{"compound": "Cs2K2Mg4SbAs3", "space_group": "I4mm, No. 107", "system": "+0.75% (001) biaxial strain", "method": "GGA-PBEsol", "remark": "without LO-TO splitting", "highest Γ-point phonon frequency [cm-1]": 301}
{"compound": "CdSnS2", "space_group": "C2/m, No. 12", "system": "(001) biaxial strain, ε∥ = +2.4%, ε⊥ = 0", "method": "r2SCAN meta-GGA", "remark": "without LO-TO splitting", "highest Γ-point phonon frequency [cm-1]": 236}
{"compound": "MgCd2Se3", "space_group": "P3m1, No. 156", "method": "r2SCAN+D3(BJ)-ATM", "remark": "without LO-TO splitting", "highest Γ-point phonon frequency [cm-1]": 320}
{"compound": "Cd6ZnS2Se5", "space_group": "R3m, No. 160", "method": "GGA-PBEsol", "remark": "without LO-TO splitting", "highest Γ-point phonon frequency [cm-1]": 288}
{"compound": "ScPtRhIn", "space_group": "F-43m, No. 216", "method": "HSE06 hybrid DFT", "remark": "without LO-TO splitting", "highest Γ-point phonon frequency [cm-1]": 232}
{"compound": "AlPS4", "space_group": "I-4, No. 82", "method": "rev-vdW-DF2", "remark": "without LO-TO splitting", "highest Γ-point phonon frequency [cm-1]": 523}
{"compound": "In3Al3As2Sb4", "space_group": "P3m1, No. 156", "method": "SevenNet-l3i5 (machine-learned potential)", "remark": "without LO-TO splitting", "highest Γ-point phonon frequency [cm-1]": 309}
{"compound": "Ba4B2O6BrCl", "space_group": "P3m1, No. 156", "method": "r2SCAN meta-GGA", "remark": "without LO-TO splitting", "highest Γ-point phonon frequency [cm-1]": 1213}